Computed values

Al3Sr (space group P6_3/mmc)
functional: DFT (r2SCAN)
magnetic moment per atom: 0.00 μ_B/atom